First-principles data

When Pb2Sn2SeS2Te in Pmmm is calculated with mBEEF (remark: doubtful: the cell and its end members may not have kept one structure), the ΔH_mix relative to Pb₂Sn₂Se₃Te (Pmmm) and Pb₂Sn₂S₃Te (Pmmm) is 8.326 meV/atom.